## diamond cubic Si, substitutional Tc atom, charge 0, spin 1/2, about D2d symmetry, nucleus: Si with 3 Si at 2.36 Å and 1 Tc at 2.37 Å, 2.37 Å from the atom with the most spin, mean of 4 alike
r2SCAN on HSE06 geometries results
Voronoi atomic spin population ρ: -0.009 electrons